Task: estimate the BLYP result for AlB2-type YB2 in P6/mmm (at 3 GPa).
Answer: ρ$_{0λ}$ within the basal plane 11.06 10⁻¹⁶ Ω m² and ρ$_{0λ}$ along c 14.72 10⁻¹⁶ Ω m²

Task: estimate the EAM (force field) result for delta-Al$_3$Ni$_2$ in P$\bar{3}$m1 ([0001] axis strained uniaxially by +1%).
Answer: average volume per atom 15.8 A^3/atom

Task: estimate the GGA-PBEsol result for V2WCN2 in P3m1, trigonal (remark: without LO-TO splitting).
Answer: highest phonon wavenumber at q = 0 (without LO–TO splitting) 739 cm-1

Q: What does rev-vdW-DF2 give for zinc selenide ([001] axis strained uniaxially by -2.4%)?
A: The calculated band gap is 0.99 eV.
Experimentally, unstrained ZnSe (F-43m) has a band gap of 2.82 eV.